* low-density amorphous structure of InGaZnO₄ at 4.75 grams per cubic centimetre, Ga atom (bonded to 4 O; 3.98 Å from the defect) at an O vacancy holding one H (charge -1; as H on metal; the missing O was bonded to 1 Ga and 2 Zn; nearest metals Ga at 1.8 Å, Zn at 2.3 Å, Zn at 2.7 Å, In at 3.1 Å and Ga at 3.8 Å): HSE06 on r²SCAN geometries (remark: such values missed their lab check; a learned potential made the glass; metals trap two of the electrons, and in HSE06 such forms are almost never as stable as charge +1) ⁷¹Ga quadrupole coupling constant (C_Q) 36.4 MHz